Computed values

amorphous indium zinc oxide with an atomic In:Zn ratio of 1:5, Zn atom (neighbours O at 1.98, 1.99 and 2.01 Å; H at 1.66 Å; nearest metal Zn at 2.69 Å; 1.66 Å from the defect) at an O vacancy holding two H (charge +2; as one H on metal and a hydroxyl; the missing O was bonded to 4 Zn; nearest metals Zn at 1.9 Å, Zn at 2.0 Å, Zn at 2.2 Å, Zn at 2.4 Å and Zn at 2.7 Å) / HSE06 ΔSCF on r²SCAN geometries (remark: not checked against measurements; a learned potential made the glass; without the cell's charged background, about 0.2 eV higher per unit of positive charge) / XPS chemical shift ΔE_b of the Zn 2p level relative to its mean in the defect-free film: 0.37 eV